First-principles data

Ta2Co (I4/mcm) was studied in PBEsol+DMFT, where its maximum long-time d-shell magnetic moment in the paramagnetic phase equals 0.086 μ_B, its largest instantaneous d-electron local moment equals 1.435 μ_B and its mass enhancement factor equals 1.075.
Within PBEsol+DMFT, RbCu4P3 (R-3m, #166) is found to have a maximum long-time d-shell magnetic moment in the paramagnetic phase of 0.008 μ_B, a largest instantaneous d-electron local moment of 0.436 μ_B and a mass enhancement factor of 1.003.
MgTi2B6 (P6/mmm, #191) (in the MgSc2B6 lattice) was studied in PBEsol+DMFT, where its maximum long-time d-shell magnetic moment in the paramagnetic phase equals 0.086 μ_B, its largest instantaneous d-electron local moment equals 1.553 μ_B and its mass enhancement factor equals 1.104.
Cu3Au-type Ni3Sn was studied in PBEsol+DMFT, where its maximum long-time d-shell magnetic moment in the paramagnetic phase equals 0.091 μ_B, its largest instantaneous d-electron local moment equals 0.985 μ_B and its mass enhancement factor equals 1.608.